| Crystal | Symmetry | Case | Theory | Remark | Substitution energy E<sub>sub</sub> [eV] |
|---|---|---|---|---|---|
| orthorhombic Ag<sub>2</sub>PO<sub>4</sub> | Fddd, no. 70 | As<sub>P</sub>, 1 of 6 replaced | DFT (LDA) | doubtful: it includes the strain energy of another functional's geometry | 4.2 |
| Li2CdSiS4 | I-4 | In substituting for Si, 1 in 4 | AM05 | doubtful: it includes the strain energy of another functional's geometry | 2.3 |
| hexagonal AlPd<sub>2</sub>Y | P6<sub>3</sub>/mmc, no. 194 | Cd<sub>Al</sub>, 1 of 8 replaced | AM05 | doubtful: it includes the strain energy of another functional's geometry | 1.0 |
| tetragonal La<sub>4</sub>CaSe<sub>5</sub> | I4/m, no. 87 | Cl<sub>Se</sub> (next to 1 Ca and 5 La), 1 of 15 replaced | DFT-HSE06 | - | 1.1 |
| monoclinic LaCa<sub>4</sub>B<sub>3</sub>O<sub>10</sub> | Cm, no. 8 | Cl<sub>O</sub> (site 2 of 6), 1 of 20 replaced | DFT (LDA) | doubtful: it includes the strain energy of another functional's geometry | 5.5 |
| cubic NbO | Pm-3m, no. 221 | Sc<sub>Nb</sub>, 1 of 12 replaced | PET-OMAD-S (machine-learned potential) | - | -1.4 |
| monoclinic In<sub>6</sub>Ti<sub>5</sub> | C2/m, no. 12 | Nb<sub>Ti</sub> (site 2 of 3), 1 of 15 replaced | DFT-r2SCAN | - | 0.7 |
| tetragonal Ga<sub>2</sub>YSb | P4/mmm, no. 123 | Al<sub>Sb</sub>, 1 of 8 replaced | DFT-HSE06 | - | 0.2 |
| monoclinic PdGeS<sub>2</sub>Se | C2/m, no. 12 | Te<sub>S</sub> (2-fold site), 1 of 12 replaced | MACE-MPA-0 (machine-learned potential) | doubtful: it includes the strain energy of another functional's geometry | 0.4 |
| rhombohedral BiCoLa<sub>3</sub> | R-3m, no. 166 | Al<sub>Co</sub>, 1 of 7 replaced | optPBE-vdW | doubtful: it includes the strain energy of another functional's geometry | 2.3 |
| tetragonal Pd<sub>6</sub>HfSc | P4/mmm, no. 123 | Au<sub>Pd</sub> (next to 4 Hf and 8 Pd), 1 of 24 replaced | optB86b-vdW | doubtful: it includes the strain energy of another functional's geometry | 0.2 |
| cubic Zn<sub>6</sub>W | Fm-3m, no. 225 | Ta<sub>W</sub>, 1 of 4 replaced | DFT (LDA) | doubtful: it includes the strain energy of another functional's geometry | 0.3 |
| trigonal Mo<sub>5</sub>V<sub>3</sub>N<sub>8</sub> | P-3m1, no. 164 | Cl<sub>N</sub> (next to 3 Mo and 3 V), 1 of 16 replaced | r²SCAN+D3(BJ)-ATM | - | 2.6 |
| inverse perovskite SnCa<sub>3</sub>O | - | As<sub>Sn</sub>, 1 of 8 replaced | DFT-PBEsol | doubtful | -0.2 |
| monoclinic Ag<sub>5</sub>Pt<sub>7</sub> | P2/m, no. 10 | Au<sub>Ag</sub> (next to 5 Ag and 7 Pt), 1 of 10 replaced | SOGGA | doubtful: it includes the strain energy of another functional's geometry | -0.1 |
| CrB-type TaB | - | vanadium on the Ta site, 1 of 14 replaced | SevenNet-l3i5 (machine-learned potential) | - | 0.4 |
| orthorhombic Zn<sub>3</sub>MgSi<sub>2</sub>O<sub>8</sub> | Imm2, no. 44 | Li<sub>Mg</sub>, 1 of 4 replaced | DFT-PBEsol | - | 2.5 |
| rhombohedral IrCaSr<sub>3</sub>O<sub>6</sub> | R-3c, no. 167 | P<sub>O</sub>, 1 of 24 replaced | MACE-MPA-0 (machine-learned potential) | - | 4.9 |
| monoclinic TiHfS<sub>2</sub>Se<sub>2</sub> | P2/m, no. 10 | In<sub>Ti</sub>, 1 of 4 replaced | r²SCAN+D3(BJ) | - | 3.3 |
| L12 Al<sub>3</sub>Ti | - | Cu<sub>Ti</sub>, 1 of 8 replaced | DFT-PBEsol | - | 1.6 |
| cubic perovskite MoBaO<sub>3</sub> | Pm-3m, no. 221 | Se<sub>Mo</sub>, 1 of 8 replaced | PET-OMAD-S (machine-learned potential) | doubtful: the cell's symmetry or starting geometry may have kept it from a lower structure | 5.5 |
| tetragonal Al<sub>2</sub>Zn<sub>2</sub>Y | I4/mmm, no. 139 | In<sub>Al</sub>, 1 of 10 replaced | PET-OMAD-S (machine-learned potential) | - | 0.3 |
| double perovskite WLaMgNaO<sub>6</sub> | C2/m, no. 12 | Rb<sub>Na</sub>, 1 of 4 replaced | MS-PBEl | doubtful: it includes the strain energy of another functional's geometry | 0.5 |
| orthorhombic Ba<sub>2</sub>SiO<sub>4</sub> | Pnma, no. 62 | Na<sub>Ba</sub> (20-fold site), 1 of 8 replaced | BEEF-vdW | - | 4.5 |
| SnTe2 | P63mc | Al substituting for Sn, 1 in 8 | r²SCAN+D3(BJ) | - | -0.4 |
| AlTa<sub>2</sub>C MAX phase | P6<sub>3</sub>/mmc, no. 194 | Li<sub>Ta</sub>, 1 of 16 replaced | optB86b-vdW | doubtful: it includes the strain energy of another functional's geometry | 1.5 |
| Y4Ge2N | I4/mmm | Si substituting for Ge, 1 in 10 | DFT (LDA) | doubtful: it includes the strain energy of another functional's geometry | 0.4 |
| tetragonal Ru<sub>2</sub>HfSi<sub>2</sub> | I4/mmm, no. 139 | Ga<sub>Si</sub>, 1 of 10 replaced | DFT-PBEsol | - | 1.4 |
| Hf3ZrS7Te | P3m1 | As substituting for S (site 4 of 7), 1 in 28 | HSE06+D3(BJ) | - | 3.1 |
| orthorhombic Ni<sub>3</sub>Pt<sub>4</sub>Co<sub>3</sub>Fe<sub>6</sub> | Cmmm, no. 65 | Ga<sub>Co</sub> (next to 8 Fe and 4 Pt), 1 of 6 replaced | DFT-r2SCAN | - | -0.7 |
| rhombohedral InZnPd<sub>4</sub>Sc<sub>2</sub> | R-3m, no. 166 | Hf<sub>Sc</sub>, 1 of 8 replaced | DFT-PBEsol | - | 0.4 |
| trigonal GaBiTeO<sub>6</sub> | P312, no. 149 | Zn<sub>Ga</sub>, 1 of 6 replaced | r²SCAN-L | doubtful: it includes the strain energy of another functional's geometry | 2.6 |